| crystal | system | functional | remark | harmonic wavenumber (intensity-weighted mean) [cm-1] |
|---|---|---|---|---|
| 2×1-reconstructed (100) face of silicon with each row consisting of identically oriented OH–Si–Si–H dimers | band of the rock of CH2 bonded to C and N (mixed with the rock of CH3 bonded to C; the lower in wavenumber of 2 such; 3 modes per cell) at the reacting site after the step O-H* + Hf(NEtMe)4 → O-Hf(NEtMe)3* + HNEtMe, cell area 1.2 nm² | rev-vdW-DF2 | the product may have lower forms | 776 |